HSE06 on r²SCAN+rVV10 geometries gives 6-layer WS2 in the AbA–BcB–CaC–AbA–CaC–BcB stacking order (bottom to top) (sites lettered from the bottom, anions in capitals) (remark: not checked against measurements) a layer 5 contribution to the CBM (layers counted from the bottom) of 0.00 % and a layer 6 contribution to the CBM (layers counted from the bottom) of 0.00 %.